indium vanadium oxide (InVO$_{4}$) (I4$_{1}$/a), +3% shear deformation between [100] and [001]; B1WC; theoretical E$_{gap}$: 3.0 eV
TiIr$_{3}$SiGe (P$\bar{6}$m2); SCAN; N(E) within ~0.2 eV of E$_{F}$: 0.796 states/eV per atom
B2 ScSb; AM05+SOC; N(E) within ~0.2 eV of E$_{F}$: 1.334 states/eV per atom
barium gold silver germanide (Ba$_{2}$AuAg$_{3}$Ge$_{4}$) (P$\bar{4}$m2), at a pressure of 3 GPa; rev-vdW-DF2; N(E) within ~0.2 eV of E$_{F}$: 0.487 states/eV per atom
ordered W$_{0.25}$Mo$_{0.75}$Se$_{2}$ (P$\bar{6}$m2); M06-SX; theoretical direct gap E$_{g}$,dir: 1.987 eV
SrInCuS$_{2}$Se (Cmcm); AK13; effective mass of electrons: 0.46 m_e
yttrium gallium selenide (Y$_{2}$Ga$_{2}$Se) (R$\bar{3}$m), (0001) in-plane biaxial strain of +1.5%; r²SCAN; strain along the (0001) plane normal: -1.094 %
RbIrPO$_{6}$ (P312); GGA-PBEsol (remark: doubtful); volume per atom: 15 Å3/atom